Computed values

optB88-vdW//rev-vdW-DF2 gives Al centre with 3 CH3CH(CH2)CH3 groups adsorbed at the Al/Sc-terminated (111) face of Al3Sc (remark: the same calculation in rev-vdW-DF2 missed its lab check on binding energies) a Gibbs free energy change on adsorption (harmonic) at 200 °C and 10 Pa of -0.22 eV, a Gibbs free energy change on adsorption (harmonic) at 300 °C and 10 Pa of 0.08 eV and a Gibbs free energy change on adsorption (harmonic) at 400 °C and 10 Pa of 0.38 eV.
transition-state theory on rev-vdW-DF2//r2SCAN+rVV10 predicts that the reaction butanal → butanal* (bound by its C and its O) on a-HfO2 (6.7 OH/nm²) (1.19 nm² surface unit cell, gas-phase pressure of 10 Pa) (remark: this method missed its lab check on sticking probabilities; one patch of a glass that a learned potential made; the product can fall back, so it assumes a further step that takes 1 s; with estimated vibrations) has a log10(net TOF / s⁻¹) at 150 °C, without competing reactions of -6.6, a log10(net TOF / s⁻¹) at 250 °C, without competing reactions of -8.0, a log10(net TOF / s⁻¹) at 350 °C, without competing reactions of -8.9 and a log10(net TOF / s⁻¹) at 450 °C, without competing reactions of -9.5.
r2SCAN-D4//ωB97X-D3(BJ) predicts that the gas-phase DEA reaction H2Se + e⁻ → SeH + H⁻ (remark: not checked against measurements) has a 0 K thermochemical limit for the reaction of 2.60 eV.
GGA-PBEsol gives the band of the symmetric P-H stretch of PH2 bonded to P (one mode per cell) at the reacting site after the step PH3(g) + H* → PH2* + H2(g) (at a surface P atom; with one H on each dimer) on H-covered In0.5Ga0.5P(001)-2×2 (in-plane cell area of 1.3 nm²) (remark: the product may have lower forms) a mean length of the bonds involved in the stretch of 1.435 angstrom.
binary-encounter-Bethe (BEB) theory on Hartree-Fock orbitals with an ωB97M-V threshold gives gaseous TiOF2 (name: difluorooxotitanium) (remark: not checked against measurements; its ionization threshold is unsure; Hartree-Fock's electronic state may differ from DFT's) a total electron ionization cross section at 200 eV of 5.62 Å², a total electron ionization cross section at 500 eV of 3.72 Å² and a total electron ionization cross section at 1000 eV of 2.37 Å².
ωB97M-V/SMD//B3LYP-D4 predicts that Si–O bond cleavage in SiF3-OSi(OH)3 (SiO2 cluster model) by HO2⁻ in aqueous solution with the anion's O–O bond left intact (3 added explicit waters, c(etchant) = 1 mol/L, along the associative path) (remark: this method missed its lab check; the vibrations don't confirm a saddle) has a Gibbs energy of the hydrogen-transfer transition state TS5 referenced to infinitely separated reactants at 25 °C of -23.3 kJ/mol.
r²SCAN predicts that a Zn atom (bonded to 4 O; 3.17 Å from the defect) at an O vacancy (charge +2; the missing O was bonded to 1 Ga and 3 Zn; nearest metals Zn at 2.1 Å, Zn at 2.4 Å, Ga at 2.5 Å, Ga at 2.9 Å and Zn at 3.2 Å) in amorphous In-Ga-Zn-O (In:Ga:Zn = 1:3:6) (remark: such values missed their lab check; a learned potential made the glass; the structure isn't a minimum in HSE06; includes a lasting rearrangement of the glass) has a ⁶⁷Zn NMR quadrupolar coupling parameter C_Q of -30.5 MHz and an EFG asymmetry parameter η of 0.06.
r2SCAN + a Boltzmann size-effect model predicts that fcc Li ((111) single crystal, transport along [10-1], fully diffuse surface scattering (p = 0)) has a ρ_film (5 nm, 295 K) of 18.1 uOhm cm, a ρ_film (10 nm, 295 K) of 13.7 uOhm cm and a ρ_film (20 nm, 295 K) of 11.2 uOhm cm.